Formula  Method  Remark  Result
C_Se substitution with a neighbouring V_Se on the far side of free-standing 1L 2H-WSe2  r2SCAN+rVV10  -  most stable charge with Fermi level in mid gap 0.00 e
Te on S's site in free-standing monolayer 1T-HfS2  rev-vdW-DF2  -  most stable charge with Fermi level in mid gap 0.00 e
Na adsorbed on free-standing monolayer 1T-PtSe2  dielectric-dependent range-separated hybrid r2SCAN  a charge is only barely stable  most stable charge with Fermi level in mid gap 1 e; highest stable charge 1 e; lowest stable charge -1 e
an adatom of C on free-standing monolayer h-BN  dielectric-dependent range-separated hybrid r2SCAN  -  most stable charge with Fermi level in mid gap 0.00 e; highest stable charge 1 e; lowest stable charge -2 e
Zn_Sn defect in a free-standing 1T-SnS2 monolayer  dielectric-dependent range-separated hybrid r2SCAN  a further charge may be stable  most stable charge with Fermi level in mid gap 0.00 e; highest stable charge 2 e; lowest stable charge -2 e
Au on Te's site in free-standing monolayer 2H-MoTe2  rev-vdW-DF2  -  most stable charge with Fermi level in mid gap 0.00 e
Te on S's site in free-standing monolayer 2H-WS2  r2SCAN+rVV10  -  most stable charge with Fermi level in mid gap 0.00 e
an adatom of Mo on the S face on free-standing monolayer MoSSe (Janus 2H)  hybrid DFT (HSE06)  -  most stable charge with Fermi level in mid gap 1 e; highest stable charge 1 e; lowest stable charge 0.00 e
Sb_Ga in free-standing monolayer GaS  r2SCAN+rVV10  -  most stable charge with Fermi level in mid gap 0.00 e
O2-for-S substitution in a free-standing octahedral (1T) PtS2 monolayer  hybrid DFT (HSE06)  -  most stable charge with Fermi level in mid gap 0.00 e; only stable charge 0.00 e
extra Cl atom on the surface of free-standing puckered monolayer SnSe  hybrid DFT (HSE06)  -  most stable charge with Fermi level in mid gap -1 e; highest stable charge 1 e; lowest stable charge -1 e
Bi adsorbed on free-standing monolayer 1T-SnSe2  rev-vdW-DF2  a further charge may be stable  most stable charge with Fermi level in mid gap 1 e
carbon substituting for sulfur in a free-standing black-phosphorus-like puckered GeS monolayer  rev-vdW-DF2  -  most stable charge with Fermi level in mid gap 0.00 e
Cl on As's site in free-standing monolayer arsenene (buckled honeycomb)  rev-vdW-DF2  -  most stable charge with Fermi level in mid gap 0.00 e
Au on Se's site in free-standing monolayer InSe  rev-vdW-DF2  -  most stable charge with Fermi level in mid gap 1 e
in-layer N interstitial defect in free-standing ML 2H-MoSe2  hybrid DFT (HSE06)  -  most stable charge with Fermi level in mid gap 0.00 e; highest stable charge 1 e; lowest stable charge 0.00 e
adsorbed oxygen atom on freestanding single-layer MoS2 (2H phase) under a biaxial tensile strain of 4%  rev-vdW-DF2  -  most stable charge with Fermi level in mid gap 0.00 e
Si on an outer site of N in free-standing monolayer MoSi2N4  dielectric-dependent range-separated hybrid r2SCAN  -  most stable charge with Fermi level in mid gap -1 e; highest stable charge 0.00 e; lowest stable charge -1 e
Al adsorbed on free-standing monolayer 1T-ZrSe2  r2SCAN+rVV10  a further charge may be stable  most stable charge with Fermi level in mid gap 1 e
S replacing one Pd atom in isolated 1L pentagonal PdS2  hybrid DFT (HSE06)  -  most stable charge with Fermi level in mid gap 0.00 e; only stable charge 0.00 e
an adatom of Au on the Se face on free-standing monolayer WSSe (Janus 2H)  dielectric-dependent range-separated hybrid r2SCAN  -  most stable charge with Fermi level in mid gap 0.00 e; highest stable charge 1 e; lowest stable charge -1 e
extra Cl atom on the surface of free-standing pentagonal monolayer PdSe2  dielectric-dependent range-separated hybrid r2SCAN  -  most stable charge with Fermi level in mid gap 0.00 e; highest stable charge 1 e; lowest stable charge -1 e
Ge_Sn in free-standing monolayer SnO  dielectric-dependent range-separated hybrid r2SCAN  -  most stable charge with Fermi level in mid gap 0.00 e; highest stable charge 2 e; lowest stable charge 0.00 e
H_ad on free-standing ML GaSe  r2SCAN+rVV10  -  most stable charge with Fermi level in mid gap 1 e